Compound	Case	Functional	Remark	d_min(Ti–O) [Å]	Longest Ti–O bond length [Å]	Ti(surface)-N(adsorbate) bond distance [Å]
TiO2(001) (anatase, hydroxylated, terminal OH at 4.7 nm⁻²)	surface Ti atom (bonded to 5 O, and to N of the adsorbate; 1.4 Å below the adsorbate-free surface's top heavy atom) beside intact adsorbed HfCp(NMe2)3, θ = 0.78 nm⁻²	r2SCAN+rVV10	the real surface's full reconstruction is left out; at best metastable, as a reacted form is lower	1.83	2.09	2.24